Simulation summary

r²SCAN+rVV10 gives monoclinic SeSiTe (space group Cc, #9) a mean electron mass of 0.67 m_e. r²SCAN+rVV10 predicts that cubic I$_3$Mg$_3$Sb (space group Pm$\bar{3}$m, #221) has a mean electron mass of 0.23 m_e.